formula; space group; functional; result
Cu(BF4)2; C2/m; r2SCAN+rVV10; "rms displacement along one axis at 298 K (Cu) 0.151 Å; rms displacement along one axis at 298 K (B) 0.137 Å; rms displacement along one axis at 298 K (F) 0.163 Å"
La6ZnIn2; P-62m; DFT-r2SCAN; "quadrupole coupling size (In) 324 MHz; highest NQR line (In) 54.1 MHz"
TiAu; P4/mmm; DFT-r2SCAN; "quadrupole coupling size (Au) 260 MHz; highest NQR line (Au) 130 MHz"
tetragonal BaIrSi; P4/nmm, no. 129; r2SCAN+rVV10; "electrons per atom (filled shells, Ba 5p) 6.0; band centre from the Fermi level (filled shells, Ba 5p) -14.08 eV; electrons per atom (filled shells, Ir 5d) 8.2; band centre from the Fermi level (filled shells, Ir 5d) -3.49 eV; electrons per atom (filled shells, Si 3p) 3.2; band centre from the Fermi level (filled shells, Si 3p) -3.52 eV"